DFT results

formula; symmetry; system; functional; result
CaMnCoP₂; I4̄m2, tetragonal; -; PBEsol; electronic DOS in a window of about ±0.2 eV centered on the Fermi energy 0.443 states/eV per atom
Sn₂PbSi; R3m, rhombohedral; [0001] axis strained uniaxially by +1%; r2SCAN; "electronic DOS in a window of about ±0.2 eV centered on the Fermi energy 0.095 states/eV per atom; ΔE vs. the undeformed cell 0.806 meV per atom; applied uniaxial stress (σ > 0 for tension) 0.784 GPa"
PtNiGeSi; Pmn21; +3% uniaxial strain along [010]; rVV10; electronic DOS in a window of about ±0.2 eV centered on the Fermi energy 0.272 states/eV per atom
Pb₂Ag₂CTe; P6̄m2, hexagonal; -; PW91; electronic DOS in a window of about ±0.2 eV centered on the Fermi energy 0.267 states/eV per atom
GeVCSn; P3m1, trigonal; cell parameters taken from GeTaCSn; PBE; "electronic DOS in a window of about ±0.2 eV centered on the Fermi energy 0.718 states/eV per atom; mean Fermi velocity ⟨vF⟩ 2.780 10⁵ m/s; spin polarisation near the Fermi level 47.82 %; highest spin magnetic moment among all atomic sites 1.459 μ_B"
Ca₂LaCP; P4mm, tetragonal; -1.5% equibiaxial strain in (001); WC; electronic DOS in a window of about ±0.2 eV centered on the Fermi energy 0.075 states/eV per atom
C16 Zr₂Rh; -; -; AM05; electronic DOS in a window of about ±0.2 eV centered on the Fermi energy 1.377 states/eV per atom
RbN₂; I4/mmm, tetragonal; -0.75% equibiaxial strain in (100); PBEsol; "electronic DOS in a window of about ±0.2 eV centered on the Fermi energy 0.628 states/eV per atom; mean Fermi velocity ⟨vF⟩ 3.469 10⁵ m/s; ΔE vs. the undeformed cell 0.400 meV per atom; direction-averaged in-plane stress σip (positive for tension) -0.368 GPa"
WTiO4; I-4m2; +1.2% shear strain between [100] and [001]; PBE; "electronic DOS in a window of about ±0.2 eV centered on the Fermi energy 0.334 states/eV per atom; ΔE vs. the undeformed cell 0.299 meV per atom; τ 0.717 GPa"
BiTe; R3̄m, rhombohedral; -; vdW-DF-cx; electronic DOS in a window of about ±0.2 eV centered on the Fermi energy 0.626 states/eV per atom
OsFeNi6; C2/m; +3% biaxial strain in the (001) plane; PBE; "electronic DOS in a window of about ±0.2 eV centered on the Fermi energy 1.202 states/eV per atom; spin polarisation near the Fermi level -16.51 %; highest spin magnetic moment among all atomic sites 2.963 μ_B; ΔE vs. the undeformed cell 19.57 meV per atom; direction-averaged in-plane stress σip (positive for tension) 8.604 GPa"
Mo2V2Se3Te5; -; sheet; PBE; electronic DOS in a window of about ±0.2 eV centered on the Fermi energy 0.497 states/eV per atom